Calculated properties

crystal, space group, system, method, remark, result
MnFeNi, I4mm, +1.5% [001] uniaxial strain, PET-OMat-S (machine-learned potential), not the ground state, strain-induced change in total energy 1.083 meV/atom; uniaxial tensile stress (negative in compression) 2.396 GPa
trigonal selenium, P3221, -0.5% (0001) biaxial strain, MACE-MPA-0+D3(BJ) (machine-learned potential), doubtful: it relaxed to a cell whose proportions differ from the given one's by over 8%, strain-induced change in total energy 0.105 meV/atom; avg. in-plane stress (+ = tension) -0.124 GPa
SiSn, Imm2, +1% uniaxial strain along [100], GFN1-xTB (tight binding), -, strain-induced change in total energy 0.626 meV/atom; uniaxial tensile stress (negative in compression) 0.736 GPa
PbSiC2, P3m1, -0.5% biaxial strain in the (10-10) plane, DFT-PBE, -, strain-induced change in total energy 0.731 meV/atom; avg. in-plane stress (+ = tension) -1.660 GPa
Mg3ZnO4, Cmmm, +0.5% [100] uniaxial strain, MACE-MPA-0 (machine-learned potential), -, strain-induced change in total energy 0.183 meV/atom; uniaxial tensile stress (negative in compression) 1.203 GPa
paraelectric lithium tantalate, -, "(0001) plane strained biaxially by +4.5%, remaining dimensions unchanged", DFT-r2SCAN, doubtful: two programs disagree under PBEsol, strain-induced change in total energy 43.73 meV/atom
Sc4Mn7Al, P-3m1, "-3% [11-20] uniaxial strain, lateral dimensions fixed", PET-OMAD-S (machine-learned potential), -, strain-induced change in total energy 8.771 meV/atom; uniaxial tensile stress (negative in compression) -7.006 GPa
GeSi2N4, R3m, "+2.4% [1-100] uniaxial strain, lateral dimensions fixed", DFT-PBE, doubtful, strain-induced change in total energy 8.690 meV/atom
Al2TeSe, P-6m2, +3% shear deformation between [11-20] and [0001], PET-MAD-S 1.6+D3(BJ) (machine-learned potential), -, strain-induced change in total energy 0.606 meV/atom; shearing stress (τ) 0.235 GPa
Ba3Sn2, P43212, -1% [001] uniaxial strain, DFT-r2SCAN, -, strain-induced change in total energy 0.683 meV/atom; uniaxial tensile stress (negative in compression) -0.479 GPa
CsPbBr2I, P4/mmm, +0.8% (100) biaxial strain, PET-OMat-S (machine-learned potential), -, strain-induced change in total energy 0.767 meV/atom; avg. in-plane stress (+ = tension) 0.326 GPa
Ga6Se7, P21/m, +1% (001) biaxial strain, DFT-PBEsol, -, strain-induced change in total energy 1.146 meV/atom; avg. in-plane stress (+ = tension) 0.964 GPa
anatase titania, I41/amd, -1.2% (001) biaxial strain, Buckingham (force field), -, strain-induced change in total energy 4.459 meV/atom; avg. in-plane stress (+ = tension) -5.311 GPa
CoFe3, P4/mmm, "(001) plane strained biaxially by +1.5%, remaining dimensions unchanged", EAM (force field), -, strain-induced change in total energy 6.022 meV/atom; avg. in-plane stress (+ = tension) 5.422 GPa
SnPb2SiGe4, Amm2, +1.5% (010) biaxial strain, DFT (LDA), -, strain-induced change in total energy 4.252 meV/atom; avg. in-plane stress (+ = tension) 1.685 GPa
Li6SiMoO8, Pm, +1.5% (001) biaxial strain, PET-OMAD-S (machine-learned potential), -, strain-induced change in total energy 1.809 meV/atom; avg. in-plane stress (+ = tension) 1.804 GPa